Calculated properties

Co2CuGe2 (0 1 0) surface (Pmma, no. 51)
functional: DFT-r2SCAN
surface energy: 1.47 J/m²

TbMgCo4 (3 3 1) surface (F-43m, no. 216)
functional: DFT-r2SCAN
surface energy: 1.72 J/m²

Ca3Ga2O6 (I4/mmm), (101) surface
functional: DFT-r2SCAN
surface energy: 0.87 J/m²

CaBe2As2 (P-3m1), (10-11) surface
functional: DFT-r2SCAN
surface energy: 0.47 J/m²

MnFeGa (11-23) surface (P63/mmc, no. 194)
functional: DFT-r2SCAN
surface energy: 1.68 J/m²

Ni6AlGe (1 1 3) surface (P4/mmm, no. 123)
functional: DFT-r2SCAN
surface energy: 2.12 J/m²

MgRhGe2 (Cmcm), (113) surface
functional: DFT-r2SCAN
remark: perhaps lowered by a distortion
surface energy: 1.04 J/m²

Th2NiP2 (10-10) surface (P63/mmc, no. 194), nonmagnetic calculation
functional: DFT-r2SCAN
surface energy: 1.55 J/m²

Sc2SeS (01-15) surface (R3m, no. 160)
functional: DFT-r2SCAN
surface energy: 0.82 J/m²

Nb3B2 (1 1 0) surface (P4/mbm, no. 127)
functional: DFT-r2SCAN
surface energy: 3.46 J/m²

Sc4Os7Ge6 (2 1 1) surface (Im-3m, no. 229)
functional: DFT-r2SCAN
surface energy: 1.83 J/m²

Ti2Al (21-30) surface (P63/mmc, no. 194)
functional: DFT-r2SCAN
surface energy: 2.21 J/m²

alacranite (As8S9), (2 0 -1) surface plane
functional: r2SCAN+rVV10
surface energy: 0.19 J/m²

K2S2O7 (C2/c), (010) surface
functional: DFT-r2SCAN
surface energy: 0.22 J/m²

Zr2Ru5Si3 (0 1 0) surface (Cmc21, no. 36)
functional: DFT-r2SCAN
surface energy: 2.36 J/m²

Ti5In4Al (P4/mmm), (103) surface
functional: DFT-r2SCAN
surface energy: 1.38 J/m²

Cd2ZnS3 (3 1 0) surface (Cmc21, no. 36)
functional: DFT-r2SCAN
surface energy: 0.44 J/m²

BaY2F8 (1 1 2) surface (I222, no. 23)
functional: DFT-r2SCAN
surface energy: 0.50 J/m²

Sr3SbBO3 (10-13) surface (P63/mmc, no. 194)
functional: DFT-r2SCAN
remark: may be polar
surface energy: 0.89 J/m²

Fe7Al12 (0 1 1) surface (P-1, no. 2)
functional: DFT-PBEsol
surface energy: 2.07 J/m²

Ni2PdP (1 3 0) surface (I-4, no. 82), nonmagnetic calculation
functional: DFT-r2SCAN
surface energy: 1.61 J/m²

In2AlAsSe3 (Cm), (010) surface
functional: r2SCAN+rVV10
surface energy: 0.54 J/m²

GaNb4Te4Se4 (R3m), (02-21) surface
functional: r2SCAN+rVV10
remark: may be polar
surface energy: 0.63 J/m²

Fe3NiP2 (P-62m), (10-11) surface
functional: DFT-r2SCAN
surface energy: 1.54 J/m²